DFT results

DFT-LDA run on AgCrLiO4 (No. 82), +3.6% uniaxial deformation along [001] finished: total energy per atom referenced to zero strain = 1.134 meV per atom, uniaxial stress σ (positive in tension) = 0.806 GPa
MACE-MPA-0 (machine-learned potential) run on AsMgP (No. 21), shear strain of +1.5% between the [001] and [010] directions finished: total energy per atom referenced to zero strain = 0.309 meV per atom, shear stress σs = 0.290 GPa
MACE-MPA-0 (machine-learned potential) run on ordered GaAs0.2Sb0.8 (No. 82), +1.5% biaxial strain parallel to (110), zero out-of-plane strain finished: total energy per atom referenced to zero strain = 4.453 meV per atom, average in-plane stress (tensile positive) = 1.614 GPa
GGA-PBEsol run on O8SSeTe2 (No. 8), -1.6% uniaxial deformation along [100] finished: total energy per atom referenced to zero strain = 1.249 meV per atom, uniaxial stress σ (positive in tension) = -1.316 GPa